Formula & Space group & Method & Static index of refraction (electronic only) & High-frequency dielectric constant & n at 589 nm & Long-wavelength birefringence & Refractive-index anisotropy at 589 nm & V-number \\
\hline
K2La2O(BO3)2 & P21/c & r²SCAN shifted to the HSE06 gap & 1.77 & 3.13 & 1.79 & 0.027 & 0.028 & 51 \\